Computed values

PbMnO3 [Pm-3m]; r²SCAN+U; formation energy from the elements -1.55 eV per atom
Br8 Na6 Pb1 [Fm-3m]; r²SCAN+rVV10; shortest Na–Br bond length 2.97 Å; shortest Pb–Br bond length 3.01 Å
Heusler Rh2MnPb; r²SCAN; N_4d(E_F) of Rh in states/(eV·Rh atom) 0.37; N_3d(E_F) of Mn in states/(eV·Mn atom) 0.10; N_6s(E_F) of Pb in states/(eV·Pb atom) 0.032; N_6p(E_F) of Pb in states/(eV·Pb atom) 0.25
B2 YCd [Pm-3m]; r²SCAN; N_4d(E_F) of Y in states/(eV·Y atom) 1.30; N_4d(E_F) of Cd in states/(eV·Cd atom) 0.021
Ag1 Cu1 Mg4 Pd2 [R-3m]; r²SCAN; Im ε_inter at ħω = 0.5 eV 37; Im ε_inter at ħω = 0.75 eV 26; Im ε_inter at ħω = 1 eV 8.8; Im ε_inter at ħω = 1.25 eV 4.3; Im ε_inter at ħω = 1.5 eV 2.4; Im ε_inter at ħω = 2 eV 3.3
Ag2 Ga1 Y3 [P4/mmm]; r²SCAN; lightness (L*) 78; colour parameter a* 0.00; b* value 13; C* (CIELAB color) 13
Ba4 F2 N1 O1 [P2/m]; r²SCAN; Im ε_inter at ħω = 0.5 eV 0.63; Im ε_inter at ħω = 0.75 eV 0.22; Im ε_inter at ħω = 1 eV 0.28; Im ε_inter at ħω = 1.25 eV 0.46; Im ε_inter at ħω = 1.5 eV 0.73; Im ε_inter at ħω = 2 eV 0.49
Au2 Bi1 La1 [P6_3/mmc]; r²SCAN+rVV10; density of states at the Fermi energy 0.24 per eV per atom